First-principles data

compound & space group & theory & hole effective mass in the heaviest direction [m₀] & hole DOS mass [m₀] & energy separation to the next band at the valence band maximum [eV] & smallest energy separation to the next band among states near the valence band maximum [eV] \\
\hline
Na$_2$SnCl$_6$ (disodium hexachlorostannate) & R3 & r²SCAN & 30.83 & 21.27 & 0.14 & 0.00 \\